Pb5CdTe6 [C2/m] by PW91 => computed minimum direct band gap 0.942 eV
ZrMoC [P31m] by DFT-PBEsol => electronic DOS in a window of about ±0.2 eV centered on the Fermi energy 0.619 states/eV per atom